{"formula": "gaseous GaMe2(SH)", "case": "name: dimethyl(sulfanyl)gallium", "xc": "binary-encounter-Bethe (BEB) theory on Hartree-Fock orbitals with an ωB97M-V threshold", "remark": "not checked against measurements", "Maxwellian EII rate coefficient at kT_e = 2 eV [m³/s]": 3.8e-16, "Maxwellian EII rate coefficient at kT_e = 3 eV [m³/s]": 3e-15, "Maxwellian EII rate coefficient at kT_e = 5 eV [m³/s]": 1.9e-14, "Maxwellian EII rate coefficient at kT_e = 10 eV [m³/s]": 9.4e-14}